* Rb2LiBiCl6 in P4/mmm: r2SCAN mean electron mass 0.23 electron masses
* InGa2AlO6 in R3: SevenNet-0 (machine-learned potential) elastic constant C44 60.38 GPa, Poisson's ratio (Hill average) 0.324, longitudinal speed of sound in a polycrystal 6.842 km/s, transverse speed of sound in a polycrystal 3.492 km/s, elastic Debye temperature 532.0 K
* Sc2O3 in R-3c: PBE (remark: doubtful: it includes the strain energy of another functional's geometry) energy of formation -3.51 eV per atom [experiment: Sc2O3 (Ia-3): formation enthalpy = -455.6 kcal/mol, or -3.951 eV/atom (298 K)]
* CdPb3O4 in P4mm: MACE-MPA-0 (machine-learned potential) (remark: doubtful: it includes the strain energy of another functional's geometry) energy of formation -1.13 eV per atom